First-principles data

## RhTi4N3 in P63/mmc
r2SCAN results
modulus of rigidity: 97 GPa
E: 258 GPa

## Li$_{3}$Co$_{2}$CrO$_{6}$ in P$\bar{3}$m1, trigonal
r2SCAN+U results
spin-spiral stabilization energy relative to the most stable collinear configuration: 1.9 meV per magnetic atom
spin-spiral rotation angle per unit length: 846 ° per nm
modulation period of the spiral spin structure: 4 Å
deviation from collinearity of the nearest mutually rotated spins in the spin spiral: 60 deg